| formula | space group | case | functional | remark | result |
|---|---|---|---|---|---|
| substitutional B at the Co site 0.2 Å below the Al/Co-terminated CoAl(110) surface | - | - | r2SCAN+rVV10 on rescaled rev-vdW-DF2 geometries | the same calculation in rev-vdW-DF2 missed its lab check on pure metals; the slab may have a lower magnetic state | substitution energy (B taken from gaseous BH3 minus 3/2 H2, Co returned to ferromagnetic solid Co) 0.36 eV |
| BiCl₃ → BiCl₂ + Cl (gas phase) | - | - | B2GP-PLYP-D3(BJ)//ωB97X-D3(BJ) | not checked against measurements | bond dissociation energy at 0 K 3.05 eV |
| amorphous Al₂O₃ surface at a coverage of 7.2 OH per nm² | - | surface Al atom (bonded to 5 O, and to Cl of the adsorbate; 1.9 Å below the adsorbate-free surface's top heavy atom) beside intact adsorbed InCl3, adsorbed at a surface density of 0.90 × 10¹⁴ per cm² | r2SCAN ΔSCF on r2SCAN+rVV10 geometries | its lab check passed, but had no case like this; one small patch, and a learned potential made the glass; the surface is metastable, as it has a lower form; its calibration, in a metal, may not carry over; a bond of the surface opens | core-level Al 2p3/2 binding energy (from the vacuum level of the adsorbate-free surface, calibrated to one measured line) 79.85 eV |
| CdS | P63mc | I1 stacking fault on (0001), under 3% compressive strain along the plane's normal, counting the work against that constant stress | r²SCAN | - | expansion normal to the fault 0.006 Å; step in an electron's potential energy across the fault (going towards the cation face) -0.056 eV |
| the aqueous equilibrium [Fe(H2O)6]³⁺ + C2H3N4⁻ ⇌ [Fe(C2H4N4)(OH)(H2O)4]²⁺ + H2O | - | ligand, in any protonation state: 3-amino-1,2,4-triazole | LC-ωPBE-D3(BJ)/SMD//B3LYP-D4 with no outer waters | the same calculation in ωB97M-V/SMD missed its lab check; the method's mean absolute error on like measurements is 8.8 log units | log10 of the binding constant at 25 °C 30.3 |
| FSG dielectric (SiOF) with [F] = 7 at.% (Si₃₆F₈O₆₈) | - | one H2 molecule, at the top of the barrier for crossing a ring of 11 Si and 11 O at one periodic cell's bottleneck, centred 2.19 Å from the nearest atom of the undisturbed structure, closest gas–glass contact H–O 2.29 Å | r2SCAN+rVV10 | the glass is a bond-switching model | Bader charge of the molecule 0.01 e; bond length in the molecule 0.741 Å; largest displacement of an atom of the glass 0.37 Å; strain energy of the glass 0.10 eV |
| free-standing (111) slab of polar orthorhombic (Pca21) Hf₀.₅Zr₀.₅O₂ with 5 cation layers | - | peroxide-forming O adatoms at a coverage of 4 per 45 Å² on each side, polar axis along [001], Hf and Zr on alternating planes | r2SCAN+rVV10 | not checked against measurements | mean cation Bader charge in cation layer 1 (counted from the polarization's positive face) 2.63 e; mean cation Bader charge in cation layer 2 (counted from the polarization's positive face) 2.67 e; mean cation Bader charge in cation layer 3 (counted from the polarization's positive face) 2.67 e; mean cation Bader charge in cation layer 4 (counted from the polarization's positive face) 2.67 e; mean cation Bader charge in cation layer 5 (counted from the polarization's positive face) 2.64 e |
| α-Ga2O3 | R-3c | interstitial Zn, in the growth that favours it most, with chemical potentials relative to the elements of -0.41 eV for Zn | r2SCAN with HSE06 band edges + a hydrogenic model with r2SCAN's band mass | a lower state may be missing; not checked against measurements | formation energy with Fermi level at valence band top (charge +1) 0.97 eV; formation energy with Fermi level at valence band top (charge 0) 5.59 eV |
| O₂(ads) on C₂H₅-precovered Ru(101̄5) with a C₂H₅ areal density of 5.9 × 10^14 cm⁻² | - | 1.35 nm² of surface per periodic cell | optB88-vdW//rev-vdW-DF2 | the same calculation in rev-vdW-DF2 missed its lab check on clean surfaces; it may split as it lands; an adsorbed state may be short-lived; the layer has a lower arrangement that the search missed; the search may have missed a lower arrangement of the layer | change in adsorption energy from the clean surface (positive if weaker) 0.75 eV |
| Al-terminated RuAl(100) with an adlayer of AlCl | - | 1.07 nm² of surface per periodic cell | optB88-vdW//rev-vdW-DF2 | not checked against measurements; lies above a mixture of thinner and denser layers in rev-vdW-DF2 | mean adsorption energy per adsorbate (negative if bound) (1.9 per nm²) -1.87 eV |
| NH₃ on the hydroxylated (001) facet of anatase-phase TiO₂ carrying 4.7 terminal OH groups per nm² | - | molecularly adsorbed at 0.78 per nm² | RPA+rSE@PBEsol//r2SCAN+rVV10 | not checked against measurements; the real surface's reconstruction is left out; at best metastable, as a reacted form is lower in r2SCAN+rVV10 | adsorption energy (negative if bound) -0.89 eV |
| gas-phase reaction Ti(SiH3)(OMe)3 → Ti(SiH3)(OMe)2 + OMe | - | - | CCSD(T)//PBE0-D3(BJ) | not checked against measurements | bond dissociation enthalpy at 298 K 441.9 kJ/mol |
| oxygen interstitial (O_i) in a-In-Ga-Zn-O with In:Ga:Zn = 2:1:1 | - | site with a peroxo group for q = 0, binding Ga (2.05 Å) and two In (2.49, 2.60 Å) through one O, and two In (2.15, 2.21 Å) through the other | DD-PBE0 | a learned potential made the glass; not checked against measurements, and a related check on crystals missed; one site in one model; includes a lasting rearrangement of the glass | transition level below conduction band (0/-2) 1.11 eV; transition level above valence band (0/-2) 2.05 eV |
| otherwise clean Si(001)-2×1 at ε∥ = +3.0% | - | reaction PH2* → PH* + H* (decomposition of an adsorbed fragment; the group's H moves to a surface Si atom that is two bonds from its site, and its P atom bonds to a surface Si atom that is two bonds from its site) at the two atoms of one dimer (Si-PH2 and Si-H), cell cross-section 2.51 nm² parallel to the surface | HSE06-D3(BJ)//r2SCAN+rVV10 | r2SCAN+rVV10 missed its lab check on barriers; a bare dimer is flat rather than buckled in some state; a spin crossing wasn't calculated; on this stretched face a flat dimer may be lower | activation barrier (from the start of the path) 0.94 eV; overall barrier (largest rise from any state to a later one) 1.02 eV |
| gas-phase reaction SiMe3Cl → SiMe2Cl + Me | - | - | a collision-limit estimate on ωB97M-V//PBE0-D3(BJ) | not checked against measurements | log10 of an upper bound on the high-pressure rate constant in s⁻¹ (200 °C) -24.8; log10 of an upper bound on the high-pressure rate constant in s⁻¹ (300 °C) -17.2; log10 of an upper bound on the high-pressure rate constant in s⁻¹ (400 °C) -11.8 |
| isolated neutral Rh–Re diatomic system | - | lowest-energy state found, separate α and β spatial orbitals | scalar-relativistic LDA | unlike r2SCAN's | net number of unpaired spins (1.8 Å apart) 2 |
| SiO₂(101) surface (α-cristobalite) bearing 4.9 OH/nm² as single silanols | - | reaction O-MoCl4* + H2 → O-MoHCl3* + HCl (co-reactant's ligand exchange; following O-H* + MoCl5 → O-MoCl4* + HCl; the grafted Mo is bonded to one O of the surface), cell cross-section 1.63 nm² parallel to the surface | HSE06-D3(BJ)//r2SCAN+rVV10 | not checked against measurements | adsorption energy before reaction (negative if bound) -0.09 eV; reaction energy (from the separated reactants to the separated products) 0.71 eV; reaction energy (from the separated reactants to the adsorbed products, before desorption) 0.42 eV; desorption energy of the gaseous product 0.30 eV |
| Ta(HBr)(NH)Br₃/ε-TaN(101̄1) (N-terminated surface) | - | - | rev-vdW-DF2 | this method missed its lab check | formation energy (against Ta(s), HBr(g), NH3(g) and H2(g)) -7.17 eV |
| amorphous In-Ga-Zn oxide (In:Ga:Zn = 5:1:6) | - | In atom (with a share of the trapped electrons; neighbours O at 2.06, 2.13, 2.25 and 2.27 Å; nearest metal Zn at 3.18 Å; 1.96 Å from the defect) at an O vacancy holding one H (charge -1; as H on metal; the missing O was bonded to 1 In, 1 Ga and 1 Zn; nearest metals In at 1.7 Å, In at 2.0 Å, In at 2.3 Å, Zn at 2.3 Å and Zn at 3.7 Å) | HSE06 ΔSCF on r2SCAN geometries | not checked against measurements; a learned potential made the glass; the structure isn't a minimum in HSE06; metals trap two of the electrons, and in HSE06 such forms are almost never as stable as charge +1; without the cell's charged background, about 0.2 eV higher per unit of positive charge | core-level In 3d binding-energy shift (relative to its element's mean in the defect-free film) -0.41 eV |
| Si-rich a-SiN:H with 13 at.% H (Si₅₂N₅₆H₁₆ model) | - | reaction Si-Si + HF → Si-F + H-Si of one molecule with one Si-Si bond, one typical bond, r = 2.33 Å, attacked Si with CN_N = 3 and CN_Si = 1, leaving Si with CN_N = 2 and CN_Si = 2, leaving-atom angles to the bond 102°/111°/134° | rev-vdW-DF2 on r2SCAN+rVV10 geometries | not checked against measurements; the glass is a bond-switching model | energy of the molecule beside the bond before it reacts (relative to the free gas and the empty glass) -0.44 eV |
| β-Si3N4 | P63/m | N on Si's site, charge 0, spin 1/2, about C1 symmetry, nucleus: Si with 4 N at 1.71 to 1.85 Å, 2.99 Å from the atom with the most spin | DD-PBE0 on HSE06 geometries | the isotropic part lacks core polarization | isotropic ²⁹Si hyperfine coupling a -13.2 MHz; axial ²⁹Si hyperfine coupling b (A∥ = a + 2b) -1.78 MHz |
| ZrTi2H4 | Fd-3m | r2SCAN structure | PBEsol + Boltzmann transport with a constant relaxation time | the same calculation in r2SCAN missed its lab check on Hall coefficients for a constant mean free path; its Fermi surface is small, so slight doping could change this greatly | ordinary weak-field Hall coefficient at 295 K (negative if electron-like) -19.2 ×10⁻¹⁰ m³/C |
| a-InGaZnO₄ at a low density of 5.24 g/cm³ | - | O atom (bonded to 2 Ga and 1 Zn; 2.84 Å from the defect) at interstitial H (charge -1; as a hydroxyl; nearest metals Zn at 2.6 Å, In at 2.7 Å, In at 2.7 Å, Ga at 3.0 Å and Ga at 3.3 Å) | HSE06 on r2SCAN geometries | such values missed their lab check; a learned potential made the glass; metals trap two of the electrons, and in HSE06 such forms are almost never as stable as charge +1; includes a lasting rearrangement of the glass | quadrupole coupling C_Q of ¹⁷O 5.44 MHz |
| AlN(0001) with 75% of the surface Al atoms bearing NH₂ and 25% bearing NH₃ | - | reaction N-H* + Ru(dmpd)2 → N-Ru(dmpd)* + Hdmpd (Ru(dmpd)2 = bis(2,4-dimethylpentadienyl)ruthenium), cell footprint 1.00 nm² | r2SCAN+rVV10 | the polar slab has an unscreened field | length of the new Ru-N bond in the product 1.90 Å |
| the gas-phase dissociative ionization e⁻ + Rh(SiH3)(CO)2 → Rh(CO)2⁺ + SiH3 + 2 e⁻ | - | - | r2SCAN-D4//ωB97X-D3(BJ) | not checked against measurements; a ground state's spin is unsure | thermochemical threshold energy at 0 K 10.78 eV |
| Ti–O bond cleavage in Ti(OH)₃-OTi(OH)₃ (a cluster model of TiO₂) by HF₂⁻ in aqueous solution | - | 3 additional explicit waters, etchant concentration 1 mol/L, via initial coordination of the entering group to the metal | ωB97M-V/SMD//B3LYP-D4 | this method missed its lab check; the metal has fewer neighbors than in many solids, so may react far more easily than its film; the metal may hold too few waters; ωB97M-V's barriers on metals are below measured ones; forms with a further bridge, which can be much lower, were left out | gas-phase electronic part of the Gibbs energy barrier at 25 °C 72.1 kJ/mol; continuum solvation part of the Gibbs energy barrier at 25 °C -23.1 kJ/mol; zero-point part of the Gibbs energy barrier at 25 °C -4.8 kJ/mol; thermal enthalpy part of the Gibbs energy barrier at 25 °C -5.3 kJ/mol; entropic (-TΔS) part of the Gibbs energy barrier at 25 °C 11.1 kJ/mol |
| gaseous SnCl(NH2)2⁻ | - | singlet, anion of: diamidochlorotin | ωB97X-D3(BJ) | - | Sn-Cl distance 2.574 Å; Sn-N distance (center to ligand) 2.097 Å; Cl-Sn-N angle 95 degrees; N-Sn-N angle 92 degrees |
| a-HfO₂ with a surface OH coverage of 6.7 per nm² | - | (cyclopentadienyl)tris(dimethylamido)hafnium adsorbed on a full inhibitor layer of butanoic acid (bound by nPrCOOH + OH* → C4H7O2* + H2O; 5.0 per nm²), lateral cell area 1.19 nm², under 10 Pa of gas | transition-state theory on optB88-vdW//r2SCAN+rVV10 | not checked against measurements; one patch of a glass that a learned potential made; with estimated vibrations | log10 of the equilibrium fractional coverage by the intact molecule, ignoring reactions (250 °C) -5.9 |
| cubic scandia | - | complex of F on the O site and the O vacancy, most stable geometry for each charge state | r²SCAN | not checked against measurements | lowest principal value of the elastic dipole (positive if it expands the crystal) (charge +1, Fermi level at the valence band top) 0.4 eV; middle principal value of the elastic dipole (positive if it expands the crystal) (charge +1, Fermi level at the valence band top) 1.1 eV; highest principal value of the elastic dipole (positive if it expands the crystal) (charge +1, Fermi level at the valence band top) 2.8 eV |
| gaseous RuHCl3⁻ | - | doublet, anion of: trichlorohydridoruthenium | ωB97X-D3(BJ) | a ground state's spin is unsure | lowest Hirshfeld spin population on one Cl atom 0.06; highest Hirshfeld spin population on one Cl atom 0.07 |
| amorphous Al₂O₃ layer on beta-Ga₂O₃(2̄01) | - | Al atom (bonded to 5 O at 1.86 to 1.96 Å; 2.5 Å into the amorphous Al2O3 from the interface) in a stack | PBEsol ΔSCF on HSE06 geometries | atoms' shifts narrowly missed their lab check; one small model of the interface; the glass has partly ordered; the frozen core made Al's shifts 12% off in test molecules | core-level Al 2p binding-energy shift (relative to the mean line inside the amorphous Al2O3) 0.43 eV; initial-state part of the Al 2p shift (relative to the mean line inside the amorphous Al2O3) 0.49 eV; final-state (screening) part of the Al 2p shift (relative to the mean line inside the amorphous Al2O3) -0.06 eV |
| Y- and Nb-codoped o-HfO₂ (Pca2₁), Y at 12.5% and Nb at 12.5% of the cation sublattice | - | cell and ions relaxed to zero stress, single Hf₂₄Y₄Nb₄O₆₄ SQS cell | r2SCAN+rVV10 | - | volume per cation site 33.55 Å³; mean polar displacement of the anions from their fluorite sites 0.285 Å |